Within rev-vdW-DF2, the reaction CHCHN* → HCN* + CH* on Ni/Si-terminated NiSi(010) (axes b < a < c) (remark: the barrier may be too low, as DFT didn't follow the whole path) is found to have a C-C distance in the transition state (breaking bond) of 2.11 Å, a magnitude of the transition state's imaginary frequency (rigid slab) of 220 cm-1, a net Bader charge on the adsorbate in the transition state of -2.38 e and a zero-point correction to the forward barrier of -0.09 eV.